Simulation summary

Crystal  Space group  System  Theory  Result
CrN<sub>2</sub>Ti  R-3m, #166  -  r²SCAN, harmonic  lowest zone-center optical phonon frequency from r2SCAN (imaginary modes shown as negative) 200 cm^-1; highest Γ-point phonon frequency without LO-TO splitting (r2SCAN) 646 cm^-1; lowest r2SCAN phonon frequency at zone-boundary points q = G/2 (negative if imaginary) 161 cm^-1; phonon ω<sub>min</sub> (r2SCAN, negative if imaginary, else 0) 0 cm^-1; maximum phonon energy ħω_max (r²SCAN) 646 cm^-1; average phonon frequency (r2SCAN) 395 cm^-1
BiLaO<sub>4</sub>Th<sub>2</sub>  P4/nmm, #129  -  r²SCAN, harmonic  lowest zone-center optical phonon frequency from r2SCAN (imaginary modes shown as negative) 31 cm^-1; highest Γ-point phonon frequency without LO-TO splitting (r2SCAN) 575 cm^-1; lowest r2SCAN phonon frequency at zone-boundary points q = G/2 (negative if imaginary) 14 cm^-1; phonon ω<sub>min</sub> (r2SCAN, negative if imaginary, else 0) 0 cm^-1; maximum phonon energy ħω_max (r²SCAN) 575 cm^-1; average phonon frequency (r2SCAN) 238 cm^-1
Mg7Ti9N16  R-3m  -  r²SCAN, harmonic  lowest zone-center optical phonon frequency from r2SCAN (imaginary modes shown as negative) 86 cm^-1; highest Γ-point phonon frequency without LO-TO splitting (r2SCAN) 698 cm^-1; lowest r2SCAN phonon frequency at zone-boundary points q = G/2 (negative if imaginary) 73 cm^-1; phonon ω<sub>min</sub> (r2SCAN, negative if imaginary, else 0) 0 cm^-1; maximum phonon energy ħω_max (r²SCAN) 698 cm^-1; average phonon frequency (r2SCAN) 407 cm^-1
Be<sub>3</sub>MgO<sub>4</sub>  Pmn2<sub>1</sub>, #31  -  r²SCAN, harmonic  lowest zone-center optical phonon frequency from r2SCAN (imaginary modes shown as negative) 227 cm^-1; highest Γ-point phonon frequency without LO-TO splitting (r2SCAN) 879 cm^-1; minimum phonon frequency at zone-boundary points that double the primitive cell (r2SCAN, imaginary shown as negative) 127 cm^-1; phonon ω<sub>min</sub> (r2SCAN, negative if imaginary, else 0) 0 cm^-1; maximum phonon energy ħω_max (r²SCAN) 1032 cm^-1; average phonon frequency (r2SCAN) 557 cm^-1
F<sub>7</sub>MoNO  P1, #1  -  r²SCAN+rVV10, harmonic  lowest zone-center optical phonon frequency from r2SCAN (imaginary modes shown as negative) 65 cm^-1; highest Γ-point phonon frequency without LO-TO splitting (r2SCAN) 2309 cm^-1; lowest r2SCAN phonon frequency at zone-boundary points q = G/2 (negative if imaginary) 36 cm^-1; phonon ω<sub>min</sub> (r2SCAN, negative if imaginary, else 0) 0 cm^-1; maximum phonon energy ħω_max (r²SCAN) 2317 cm^-1; average phonon frequency (r2SCAN) 372 cm^-1
Ag4CuI5  I-4  element: Ag  r²SCAN+rVV10, harmonic  lowest zone-center optical phonon frequency from r2SCAN (imaginary modes shown as negative) 22 cm^-1; highest Γ-point phonon frequency without LO-TO splitting (r2SCAN) 142 cm^-1; lowest r2SCAN phonon frequency at zone-boundary points q = G/2 (negative if imaginary) 15 cm^-1; phonon ω<sub>min</sub> (r2SCAN, negative if imaginary, else 0) 0 cm^-1; maximum phonon energy ħω_max (r²SCAN) 145 cm^-1; average phonon frequency (r2SCAN) 82 cm^-1
Be<sub>4</sub>PdPt  F222, #22  element: Be  r²SCAN, harmonic  lowest zone-center optical phonon frequency from r2SCAN (imaginary modes shown as negative) 146 cm^-1; highest Γ-point phonon frequency without LO-TO splitting (r2SCAN) 550 cm^-1; lowest r2SCAN phonon frequency at zone-boundary points q = G/2 (negative if imaginary) 84 cm^-1; phonon ω<sub>min</sub> (r2SCAN, negative if imaginary, else 0) 0 cm^-1; maximum phonon energy ħω_max (r²SCAN) 581 cm^-1; average phonon frequency (r2SCAN) 332 cm^-1
Ta2O5  C2/c  -  r²SCAN, harmonic  lowest zone-center optical phonon frequency from r2SCAN (imaginary modes shown as negative) 27 cm^-1; highest Γ-point phonon frequency without LO-TO splitting (r2SCAN) 997 cm^-1; lowest r2SCAN phonon frequency at zone-boundary points q = G/2 (negative if imaginary) 19 cm^-1; phonon ω<sub>min</sub> (r2SCAN, negative if imaginary, else 0) 0 cm^-1; maximum phonon energy ħω_max (r²SCAN) 1021 cm^-1; average phonon frequency (r2SCAN) 364 cm^-1
B<sub>2</sub>CNi<sub>2</sub>Pr  I4/mmm, #139  element: Ni  r²SCAN, harmonic  lowest zone-center optical phonon frequency from r2SCAN (imaginary modes shown as negative) 137 cm^-1; highest Γ-point phonon frequency without LO-TO splitting (r2SCAN) 1248 cm^-1; lowest r2SCAN phonon frequency at zone-boundary points q = G/2 (negative if imaginary) 94 cm^-1; phonon ω<sub>min</sub> (r2SCAN, negative if imaginary, else 0) 0 cm^-1; maximum phonon energy ħω_max (r²SCAN) 1252 cm^-1; average phonon frequency (r2SCAN) 367 cm^-1
AlCl3  Fddd  -  r²SCAN, harmonic  lowest zone-center optical phonon frequency from r2SCAN (imaginary modes shown as negative) 56 cm^-1; highest Γ-point phonon frequency without LO-TO splitting (r2SCAN) 432 cm^-1; lowest r2SCAN phonon frequency at zone-boundary points q = G/2 (negative if imaginary) 29 cm^-1; phonon ω<sub>min</sub> (r2SCAN, negative if imaginary, else 0) 0 cm^-1; maximum phonon energy ħω_max (r²SCAN) 474 cm^-1; average phonon frequency (r2SCAN) 228 cm^-1
Li5Ni4AlTi2O12  C2  -  harmonic phonons (r²SCAN, with PBEsol+U's Born charges)  lowest zone-center optical phonon frequency from r2SCAN (imaginary modes shown as negative) 136 cm^-1; highest Γ-point phonon frequency without LO-TO splitting (r2SCAN) 723 cm^-1; lowest r2SCAN phonon frequency at zone-boundary points q = G/2 (negative if imaginary) 70 cm^-1; phonon ω<sub>min</sub> (r2SCAN, negative if imaginary, else 0) 0 cm^-1; maximum phonon energy ħω_max (r²SCAN) 729 cm^-1; average phonon frequency (r2SCAN) 379 cm^-1
ORhY<sub>3</sub>  Pnma, #62  -  r²SCAN, harmonic  lowest zone-center optical phonon frequency from r2SCAN (imaginary modes shown as negative) 47 cm^-1; highest Γ-point phonon frequency without LO-TO splitting (r2SCAN) 346 cm^-1; lowest r2SCAN phonon frequency at zone-boundary points q = G/2 (negative if imaginary) 37 cm^-1; phonon ω<sub>min</sub> (r2SCAN, negative if imaginary, else 0) 0 cm^-1; maximum phonon energy ħω_max (r²SCAN) 346 cm^-1; average phonon frequency (r2SCAN) 164 cm^-1
GeRuSc<sub>2</sub>  F-43m, #216  -  r²SCAN, harmonic  lowest zone-center optical phonon frequency from r2SCAN (imaginary modes shown as negative) 113 cm^-1; highest Γ-point phonon frequency without LO-TO splitting (r2SCAN) 281 cm^-1; lowest r2SCAN phonon frequency at zone-boundary points q = G/2 (negative if imaginary) 37 cm^-1; phonon ω<sub>min</sub> (r2SCAN, negative if imaginary, else 0) 0 cm^-1; maximum phonon energy ħω_max (r²SCAN) 319 cm^-1; average phonon frequency (r2SCAN) 175 cm^-1
Li<sub>5</sub>Pd<sub>4</sub>Pt  P-6m2, #187  -  r²SCAN, harmonic  lowest zone-center optical phonon frequency from r2SCAN (imaginary modes shown as negative) 24 cm^-1; highest Γ-point phonon frequency without LO-TO splitting (r2SCAN) 447 cm^-1; lowest r2SCAN phonon frequency at zone-boundary points q = G/2 (negative if imaginary) 12 cm^-1; phonon ω<sub>min</sub> (r2SCAN, negative if imaginary, else 0) 0 cm^-1; maximum phonon energy ħω_max (r²SCAN) 463 cm^-1; average phonon frequency (r2SCAN) 233 cm^-1
B<sub>2</sub>Ta<sub>3</sub>  P4/mbm, #127  -  r²SCAN, harmonic  lowest zone-center optical phonon frequency from r2SCAN (imaginary modes shown as negative) 144 cm^-1; highest Γ-point phonon frequency without LO-TO splitting (r2SCAN) 611 cm^-1; lowest r2SCAN phonon frequency at zone-boundary points q = G/2 (negative if imaginary) 89 cm^-1; phonon ω<sub>min</sub> (r2SCAN, negative if imaginary, else 0) 0 cm^-1; maximum phonon energy ħω_max (r²SCAN) 611 cm^-1; average phonon frequency (r2SCAN) 317 cm^-1
Ag7CuI8  F-43m  element: Ag  r²SCAN+rVV10, harmonic  lowest zone-center optical phonon frequency from r2SCAN (imaginary modes shown as negative) 11 cm^-1; highest Γ-point phonon frequency without LO-TO splitting (r2SCAN) 129 cm^-1; lowest r2SCAN phonon frequency at zone-boundary points q = G/2 (negative if imaginary) 12 cm^-1; phonon ω<sub>min</sub> (r2SCAN, negative if imaginary, else 0) 0 cm^-1; maximum phonon energy ħω_max (r²SCAN) 135 cm^-1; average phonon frequency (r2SCAN) 80 cm^-1
O<sub>8</sub>TlV<sub>3</sub>  P2<sub>1</sub>/m, #11  -  r²SCAN, harmonic  lowest zone-center optical phonon frequency from r2SCAN (imaginary modes shown as negative) 27 cm^-1; highest Γ-point phonon frequency without LO-TO splitting (r2SCAN) 1035 cm^-1; lowest r2SCAN phonon frequency at zone-boundary points q = G/2 (negative if imaginary) 11 cm^-1; phonon ω<sub>min</sub> (r2SCAN, negative if imaginary, else 0) 0 cm^-1; maximum phonon energy ħω_max (r²SCAN) 1058 cm^-1; average phonon frequency (r2SCAN) 390 cm^-1
Cs<sub>2</sub>Sn<sub>2</sub>Te<sub>3</sub>  I2<sub>1</sub>3, #199  -  r²SCAN, harmonic  lowest zone-center optical phonon frequency from r2SCAN (imaginary modes shown as negative) 22 cm^-1; highest Γ-point phonon frequency without LO-TO splitting (r2SCAN) 152 cm^-1; lowest r2SCAN phonon frequency at zone-boundary points q = G/2 (negative if imaginary) -4 cm^-1; maximum phonon energy ħω_max (r²SCAN) 156 cm^-1
MgNb<sub>6</sub>O<sub>16</sub>  P1, #1  -  r²SCAN, harmonic  lowest zone-center optical phonon frequency from r2SCAN (imaginary modes shown as negative) 68 cm^-1; highest Γ-point phonon frequency without LO-TO splitting (r2SCAN) 951 cm^-1; lowest r2SCAN phonon frequency at zone-boundary points q = G/2 (negative if imaginary) 50 cm^-1; phonon ω<sub>min</sub> (r2SCAN, negative if imaginary, else 0) 0 cm^-1; maximum phonon energy ħω_max (r²SCAN) 994 cm^-1; average phonon frequency (r2SCAN) 386 cm^-1
Mn<sub>2</sub>N<sub>3</sub>Ni  Immm, #71  -  r²SCAN, harmonic  lowest zone-center optical phonon frequency from r2SCAN (imaginary modes shown as negative) 183 cm^-1; highest Γ-point phonon frequency without LO-TO splitting (r2SCAN) 524 cm^-1; lowest r2SCAN phonon frequency at zone-boundary points q = G/2 (negative if imaginary) 150 cm^-1; phonon ω<sub>min</sub> (r2SCAN, negative if imaginary, else 0) 0 cm^-1; maximum phonon energy ħω_max (r²SCAN) 547 cm^-1; average phonon frequency (r2SCAN) 331 cm^-1
Rb2LiAlF6  Fm-3m  element: Li  r²SCAN, harmonic  lowest zone-center optical phonon frequency from r2SCAN (imaginary modes shown as negative) 117 cm^-1; highest Γ-point phonon frequency without LO-TO splitting (r2SCAN) 544 cm^-1; lowest r2SCAN phonon frequency at zone-boundary points q = G/2 (negative if imaginary) 7 cm^-1; phonon ω<sub>min</sub> (r2SCAN, negative if imaginary, else 0) -25 cm^-1; maximum phonon energy ħω_max (r²SCAN) 618 cm^-1
FLi<sub>3</sub>O  R-3c, #167  -  r²SCAN, harmonic  lowest zone-center optical phonon frequency from r2SCAN (imaginary modes shown as negative) -142 cm^-1; highest Γ-point phonon frequency without LO-TO splitting (r2SCAN) 670 cm^-1; lowest r2SCAN phonon frequency at zone-boundary points q = G/2 (negative if imaginary) -106 cm^-1; phonon ω<sub>min</sub> (r2SCAN, negative if imaginary, else 0) -142 cm^-1; maximum phonon energy ħω_max (r²SCAN) 763 cm^-1
Hf2Ta2O9  P2/m  -  r²SCAN, harmonic  lowest zone-center optical phonon frequency from r2SCAN (imaginary modes shown as negative) 30 cm^-1; highest Γ-point phonon frequency without LO-TO splitting (r2SCAN) 931 cm^-1; lowest r2SCAN phonon frequency at zone-boundary points q = G/2 (negative if imaginary) 21 cm^-1; phonon ω<sub>min</sub> (r2SCAN, negative if imaginary, else 0) 0 cm^-1; average phonon frequency (r2SCAN) 364 cm^-1; band-edge frequency ratio f<sub>upper</sub>/f<sub>lower</sub> of the first phononic bandgap calculated with r2SCAN (1 if no gap exists) 1
BeGa<sub>4</sub>MgMn<sub>2</sub>Mo<sub>3</sub>O<sub>16</sub>  P3m1, #156  -  harmonic phonons (r²SCAN, with PBEsol+U's Born charges)  lowest zone-center optical phonon frequency from r2SCAN (imaginary modes shown as negative) 78 cm^-1; highest Γ-point phonon frequency without LO-TO splitting (r2SCAN) 874 cm^-1; lowest r2SCAN phonon frequency at zone-boundary points q = G/2 (negative if imaginary) 46 cm^-1; phonon ω<sub>min</sub> (r2SCAN, negative if imaginary, else 0) 0 cm^-1; maximum phonon energy ħω_max (r²SCAN) 900 cm^-1; average phonon frequency (r2SCAN) 402 cm^-1
BeAl2SiN4  I-4  -  r²SCAN, harmonic  lowest zone-center optical phonon frequency from r2SCAN (imaginary modes shown as negative) 381 cm^-1; highest Γ-point phonon frequency without LO-TO splitting (r2SCAN) 834 cm^-1; lowest r2SCAN phonon frequency at zone-boundary points q = G/2 (negative if imaginary) 228 cm^-1; phonon ω<sub>min</sub> (r2SCAN, negative if imaginary, else 0) 0 cm^-1; average phonon frequency (r2SCAN) 577 cm^-1; band-edge frequency ratio f<sub>upper</sub>/f<sub>lower</sub> of the first phononic bandgap calculated with r2SCAN (1 if no gap exists) 1
FeMgO<sub>6</sub>SrY  Pc, #7  -  harmonic phonons (r²SCAN, with PBEsol+U's Born charges)  lowest zone-center optical phonon frequency from r2SCAN (imaginary modes shown as negative) 97 cm^-1; highest Γ-point phonon frequency without LO-TO splitting (r2SCAN) 709 cm^-1; lowest r2SCAN phonon frequency at zone-boundary points q = G/2 (negative if imaginary) 80 cm^-1; phonon ω<sub>min</sub> (r2SCAN, negative if imaginary, else 0) 0 cm^-1; maximum phonon energy ħω_max (r²SCAN) 714 cm^-1; average phonon frequency (r2SCAN) 353 cm^-1
B2 YRh  Pm-3m  -  r²SCAN, harmonic  lowest zone-center optical phonon frequency from r2SCAN (imaginary modes shown as negative) 144 cm^-1; highest Γ-point phonon frequency without LO-TO splitting (r2SCAN) 144 cm^-1; lowest r2SCAN phonon frequency at zone-boundary points q = G/2 (negative if imaginary) 87 cm^-1; phonon ω<sub>min</sub> (r2SCAN, negative if imaginary, else 0) 0 cm^-1; maximum phonon energy ħω_max (r²SCAN) 214 cm^-1; average phonon frequency (r2SCAN) 128 cm^-1
Li2Y2MgHfZr3N8  P3m1  -  r²SCAN, harmonic  lowest zone-center optical phonon frequency from r2SCAN (imaginary modes shown as negative) 53 cm^-1; highest Γ-point phonon frequency without LO-TO splitting (r2SCAN) 652 cm^-1; lowest r2SCAN phonon frequency at zone-boundary points q = G/2 (negative if imaginary) 31 cm^-1; phonon ω<sub>min</sub> (r2SCAN, negative if imaginary, else 0) 0 cm^-1; maximum phonon energy ħω_max (r²SCAN) 652 cm^-1; average phonon frequency (r2SCAN) 359 cm^-1
Sc3Ru3GeSi2  P-62m  element: Ge  r²SCAN, harmonic  lowest zone-center optical phonon frequency from r2SCAN (imaginary modes shown as negative) 135 cm^-1; highest Γ-point phonon frequency without LO-TO splitting (r2SCAN) 402 cm^-1; lowest r2SCAN phonon frequency at zone-boundary points q = G/2 (negative if imaginary) 85 cm^-1; phonon ω<sub>min</sub> (r2SCAN, negative if imaginary, else 0) 0 cm^-1; maximum phonon energy ħω_max (r²SCAN) 402 cm^-1; average phonon frequency (r2SCAN) 227 cm^-1
Al<sub>18</sub>Fe<sub>8</sub>Si<sub>5</sub>  R-3, #148  -  r²SCAN, harmonic  lowest zone-center optical phonon frequency from r2SCAN (imaginary modes shown as negative) 50 cm^-1; highest Γ-point phonon frequency without LO-TO splitting (r2SCAN) 534 cm^-1; lowest r2SCAN phonon frequency at zone-boundary points q = G/2 (negative if imaginary) 49 cm^-1; phonon ω<sub>min</sub> (r2SCAN, negative if imaginary, else 0) 0 cm^-1; maximum phonon energy ħω_max (r²SCAN) 539 cm^-1; average phonon frequency (r2SCAN) 276 cm^-1
BeGeTi  P6<sub>3</sub>/mmc, #194  -  r²SCAN, harmonic  lowest zone-center optical phonon frequency from r2SCAN (imaginary modes shown as negative) 159 cm^-1; highest Γ-point phonon frequency without LO-TO splitting (r2SCAN) 640 cm^-1; lowest r2SCAN phonon frequency at zone-boundary points q = G/2 (negative if imaginary) 87 cm^-1; phonon ω<sub>min</sub> (r2SCAN, negative if imaginary, else 0) 0 cm^-1; maximum phonon energy ħω_max (r²SCAN) 676 cm^-1; average phonon frequency (r2SCAN) 314 cm^-1
Li<sub>2</sub>PdSi  F-43m, #216  -  r²SCAN, harmonic  lowest zone-center optical phonon frequency from r2SCAN (imaginary modes shown as negative) 202 cm^-1; highest Γ-point phonon frequency without LO-TO splitting (r2SCAN) 454 cm^-1; lowest r2SCAN phonon frequency at zone-boundary points q = G/2 (negative if imaginary) 88 cm^-1; phonon ω<sub>min</sub> (r2SCAN, negative if imaginary, else 0) 0 cm^-1; maximum phonon energy ħω_max (r²SCAN) 472 cm^-1; average phonon frequency (r2SCAN) 275 cm^-1